Computed values

| Crystal | Symmetry | System | Method | Result |
|---|---|---|---|---|
| ZnMoS | Pnma | on the lattice of ZnBiS | DFT (PBEsol) | DOS within ~0.4 eV of EF 0.504 states/eV per atom |
| W2MoReS8 | P3m1 | +0.8% biaxial strain in the (11-20) plane | PBE+D3(BJ) | DOS within ~0.4 eV of EF 0.253 states/eV per atom; strain-induced change in total energy 0.798 meV per atom; average of the two in-plane principal stresses (tension taken as positive) 1.077 GPa |